Computed values

r2SCAN predicts that a CO2Ti3(010) slab (Fddd) has a work function of 2.50 eV. r2SCAN+rVV10 predicts that a Nb4O12Sr3(100) slab (Im-3) has a surface energy of 1.32 J/m². r2SCAN+U gives LiMnSi2O6 (C2/c) a formation energy of -2.74 eV per atom. the study of a defect (r2SCAN, against HSE06's band edges) gives interstitial Se in pyrochlore O7Sc2Si2 (Fd-3m) a defect's formation energy in mid-gap, under the growth that favours it of 9.82 eV and an interstitial's formation energy in mid-gap, from its element of 9.82 eV.